Computed values

Ti2Fe3As2 (R3m) by r²SCAN shifted to the HSE06 gap => n_o(589 nm) 6.99, refractive index at 589 nm for light polarized along c 6.77
TlBa2PrCu2O7 (P4/mmm) by r²SCAN shifted to the HSE06 gap => n_o(589 nm) 2.74, refractive index at 589 nm for light polarized along c 2.35
FeOCl (Pmmn) by r²SCAN+U+rVV10 shifted to the HSE06 gap => n (E ∥ a, λ = 589 nm) 2.30, n_b(589 nm) 2.24, refractive index at 589 nm for light polarized along c 2.15
C8H6Cl2CuN2 (C2/m) by r²SCAN+rVV10 shifted to the HSE06 gap => refractive index at 589 nm in a direction 30° from the a axis 1.80, n_b(589 nm) 2.09, refractive index (589 nm, 47° from c) 2.21
RbLi2(OH)3 (P2_1/m) by r²SCAN shifted to the HSE06 gap => n_b(589 nm) 1.54, refractive index n for 589 nm light polarised normal to (001) 1.56, n (E ∥ a, λ = 589 nm) 1.57
Sr4SbAsI2 (P2/m) by r²SCAN+rVV10 shifted to the HSE06 gap => refractive index n for 589 nm light polarised normal to (001) 2.73, n_b(589 nm) 2.86, n (E ∥ a, λ = 589 nm) 2.95
thallium zinc ruthenium fluoride (Tl2Zn3RuF12) (R-3m) by r²SCAN shifted to the HSE06 gap => n_o(589 nm) 1.65, refractive index at 589 nm for light polarized along c 1.67
MgFeGeO4 (Imma) by r²SCAN+U shifted to the HSE06 gap => n (E ∥ a, λ = 589 nm) 1.94, n_b(589 nm) 1.95, refractive index at 589 nm for light polarized along c 1.95
cadmium zinc oxide (CdZnO2) (P3m1) by r²SCAN shifted to the HSE06 gap => n_o(589 nm) 2.36, refractive index at 589 nm for light polarized along c 2.48
Fe9(PO4)8 (P-1) by r²SCAN+U shifted to the HSE06 gap => refractive index for 589 nm light polarised at an angle of 34° to the b-axis 1.72, refractive index (589 nm, 29° from c) 1.91, refractive index (589 nm, 61° from c) 1.94
barium yttrium oxide (Ba3Y2O6) (Pbam) by r²SCAN shifted to the HSE06 gap => n (E ∥ a, λ = 589 nm) 1.99, n_b(589 nm) 1.97, refractive index at 589 nm for light polarized along c 1.99
manganese palladium oxide (MnPdO4) (P2_1/c) by r²SCAN+U shifted to the HSE06 gap => refractive index at 589 nm in a direction 46° from the a axis 3.46, refractive index (589 nm, 58° from c) 3.62, refractive index (589 nm, 44° from c) 3.77